DFT results

PET-OMAD-S (machine-learned potential) run on ScRhIn5 (P4/mmm, #123) finished: elastic tensor component C44 = 36.70 GPa, ν_H = 0.315, polycrystalline longitudinal sound velocity = 3.938 km/s, v_t (polycrystal) = 2.048 km/s, Debye temperature Θ_D from the average sound velocity = 246.2 K